Calculated properties

AMSET without the carriers' screening of phonons (r2SCAN's bands fitted to HSE06's, with spin-orbit coupling) gives Mg3SbN [Pm-3m] a Fröhlich scattering fraction for holes in the impurity-free crystal at 600 K of 98 %, a p-type power factor anisotropy at 600 K (AMSET, best-axis peak over worst-axis value at the same doping) of 1.0, a (S²σ)_max for hole doping along the highest-PF axis (AMSET, T = 600 K) of 9.4 μW/(cm K²), a hole conductivity σ_p from AMSET (10¹⁹ holes/cm³, 600 K) of 55 S/cm and a hole drift mobility μ computed using AMSET at a carrier density of 10¹⁹ cm⁻³ and 600 K of 34 cm2/V·s.

AMSET without the carriers' screening of phonons (r2SCAN's bands fitted to HSE06's, with spin-orbit coupling) gives In2Sb4S9 [P-3c1] a Fröhlich scattering fraction for holes in the impurity-free crystal at 600 K of 94 %, a p-type power factor anisotropy at 600 K (AMSET, best-axis peak over worst-axis value at the same doping) of 1.8, a (S²σ)_max for hole doping along the highest-PF axis (AMSET, T = 600 K) of 6.4 μW/(cm K²), a hole conductivity σ_p from AMSET (10¹⁹ holes/cm³, 600 K) of 23 S/cm and a hole drift mobility μ computed using AMSET at a carrier density of 10¹⁹ cm⁻³ and 600 K of 15 cm2/V·s.

AMSET without the carriers' screening of phonons (r2SCAN's bands fitted to HSE06's, with spin-orbit coupling) predicts that rucklidgeite (PbBi2Te4) (temperature: 600, bands: hse06, carriers: holes, doping: 19) has a Fröhlich scattering fraction for holes in the impurity-free crystal at 600 K of 77 %, an intrinsic hole–polar-phonon scattering rate at 600 K of 92.4 per ps and a Seebeck coefficient calculated with AMSET at 600 K and a hole concentration of 10¹⁹ cm⁻³ of 226 μV/K.

AMSET without the carriers' screening of phonons (r2SCAN's bands fitted to HSE06's, with spin-orbit coupling) gives orthorhombic magnesium silicon nitride [Pna21] a Fröhlich scattering fraction for holes in the impurity-free crystal at 600 K of 78 %, a p-type power factor anisotropy at 600 K (AMSET, best-axis peak over worst-axis value at the same doping) of 3.8, a (S²σ)_max for hole doping along the highest-PF axis (AMSET, T = 600 K) of 11.5 μW/(cm K²), a hole conductivity σ_p from AMSET (10¹⁹ holes/cm³, 600 K) of 6 S/cm and a hole drift mobility μ computed using AMSET at a carrier density of 10¹⁹ cm⁻³ and 600 K of 4 cm2/V·s.

AMSET without the carriers' screening of phonons (r2SCAN's bands fitted to HSE06's, with spin-orbit coupling) gives Cd2SeS [P3m1] a Fröhlich scattering fraction for holes in the impurity-free crystal at 600 K of 94 %, a p-type power factor anisotropy at 600 K (AMSET, best-axis peak over worst-axis value at the same doping) of 2.9, a (S²σ)_max for hole doping along the highest-PF axis (AMSET, T = 600 K) of 7.7 μW/(cm K²), a hole conductivity σ_p from AMSET (10¹⁹ holes/cm³, 600 K) of 12 S/cm and a hole drift mobility μ computed using AMSET at a carrier density of 10¹⁹ cm⁻³ and 600 K of 7 cm2/V·s.

AMSET without the carriers' screening of phonons (r2SCAN's bands fitted to HSE06's, with spin-orbit coupling) predicts that MgHgS2 [P-4m2] has a Fröhlich scattering fraction for holes in the impurity-free crystal at 600 K of 95 %, a p-type power factor anisotropy at 600 K (AMSET, best-axis peak over worst-axis value at the same doping) of 1.8, a (S²σ)_max for hole doping along the highest-PF axis (AMSET, T = 600 K) of 9.1 μW/(cm K²), a hole conductivity σ_p from AMSET (10¹⁹ holes/cm³, 600 K) of 5 S/cm and a hole drift mobility μ computed using AMSET at a carrier density of 10¹⁹ cm⁻³ and 600 K of 3 cm2/V·s.

AMSET without the carriers' screening of phonons (r2SCAN's bands fitted to HSE06's, with spin-orbit coupling) gives Sr5P8 [C2/m] a Fröhlich scattering fraction for holes in the impurity-free crystal at 600 K of 96 %, a p-type power factor anisotropy at 600 K (AMSET, best-axis peak over worst-axis value at the same doping) of 4.7, a (S²σ)_max for hole doping along the highest-PF axis (AMSET, T = 600 K) of 6.2 μW/(cm K²), a hole conductivity σ_p from AMSET (10¹⁹ holes/cm³, 600 K) of 9 S/cm and a hole drift mobility μ computed using AMSET at a carrier density of 10¹⁹ cm⁻³ and 600 K of 6 cm2/V·s.

AMSET without the carriers' screening of phonons (r2SCAN's bands fitted to HSE06's, with spin-orbit coupling) predicts that Al2SiTe [I-42d] has a Fröhlich scattering fraction for holes in the impurity-free crystal at 600 K of 87 %, a p-type power factor anisotropy at 600 K (AMSET, best-axis peak over worst-axis value at the same doping) of 1.2, a (S²σ)_max for hole doping along the highest-PF axis (AMSET, T = 600 K) of 33.9 μW/(cm K²), a hole conductivity σ_p from AMSET (10¹⁹ holes/cm³, 600 K) of 64 S/cm and a hole drift mobility μ computed using AMSET at a carrier density of 10¹⁹ cm⁻³ and 600 K of 40 cm2/V·s.